formula & case & theory & remark & result \\
\hline
clean (-111) facet of monoclinic HfO$_{2}$ & reaction GaEt3 → GaEt2* + Et* (dissociative adsorption), lateral cell area of 1.31 nm² & r2SCAN+rVV10 & - & Ga-O distance at the transition state (a bond that the reaction forms) 1.96 Å; C-Hf distance at the transition state (a bond that the reaction forms) 2.40 Å; Ga-C distance at the transition state (a bond that the reaction breaks) 2.32 Å; lower bound on the transition state's imaginary frequency 236 cm-1 \\
α-cristobalite SiO2(101) with 4.9 single silanols per nm² & reaction O-GaMe2* + O3 → O-GaMe(OOOMe)* (oxidant's insertion; following O-H* + GaMe3 → O-GaMe2* + CH4; the grafted Ga is bonded to one O and one OH of the surface), 1.63 nm² cell & r2SCAN+rVV10 & the saddle covers only a later part of the step; the saddle may be that of another motion & Ga-O distance at the transition state (a bond that the reaction forms) 1.88 Å; C-O distance at the transition state (a bond that the reaction forms) 2.86 Å; Ga-C distance at the transition state (a bond that the reaction breaks) 3.06 Å; lower bound on the transition state's imaginary frequency 52 cm-1 \\